First-principles data

crystal & space group & method & remark & result \\
\hline
Li3EuAg2 & P6/mmm, No. 191 & r²SCAN & - & mass density 5.13 g/cm3; energy relative to competing phases 6 meV atom⁻¹; cohesive energy per atom 2.28 eV per atom; Fermi-level density of states 0.51 per eV per atom \\
Zn2SiS4 & I-42m, No. 121 & GGA-PBE & - & magnetic moment per atom 0.0 μB per atom \\
BeGaBS4 & I-4, No. 82 & HSEsol & - & heat of formation -0.8 eV per atom \\
Mg6CoO8 & Fm-3m, No. 225 & r²SCAN & the magnetic order is undecided & magnetic moment per atom 0.0 μB per atom \\
orthorhombic perovskite SrRhO3 & - & r²SCAN & - & largest site-resolved magnetic moment 0.50 Bohr magnetons; μ0M 0.19 T; absolute spin polarisation at the Fermi level 100 %; magnetic energy difference ΔE = E_other − EFM (lowest-energy other order) 17 meV per magnetic atom \\
B2 KCl & Pm-3m, No. 221 & r2SCAN+rVV10 & - & magnetic moment per atom 0.0 μB per atom \\
CsNiO2 & C2/c & r²SCAN & - & calculated smallest direct band-gap energy Eg,dir 0.69 eV \\
LaCu2O4 & I41/a & GGA-PBE & - & mass density 6.33 g/cm3; energy relative to competing phases -12 meV atom⁻¹; cohesive energy per atom 5.02 eV per atom; Fermi-level density of states 0.13 per eV per atom \\
Na5NiO2(CO3) & Pmm2, No. 25 & r²SCAN & - & average volume per atom 15 A^3/atom \\
Ta3B2As2 & P-6m2 & GGA-PBE & - & average volume per atom 14 A^3/atom \\
GdCrAlB6 & Imm2, No. 44 & GGA-PBE & - & mass density 5.82 g/cm3; energy relative to competing phases 62 meV atom⁻¹; cohesive energy per atom 5.83 eV per atom; Fermi-level density of states 0.25 per eV per atom \\
NaCl-type GdS & - & r2SCAN+rVV10 & - & magnetic moment per atom 0.0 μB per atom \\